Calculated properties

We ran r²SCAN+rVV10 on rev-vdW-DF2 geometries on an ordered monolayer of the aminosilane C16H21NSi (O-H* + R-SiMe2(NMe2) → O-SiMe2R* + HNMe2, R = biphenyl-4-yl) on 4H-SiC(0001), with one OH on each top Si atom (remark: this kind of calculation missed its lab check; on the hexagonally stacked one of this polytype's two terraces; at one density or more, the reference surface relaxed to a lower form) and found that its packing density with the lowest energy per molecule (out of 2.04, 2.44 and 3.05) is 2.04 molecules/nm².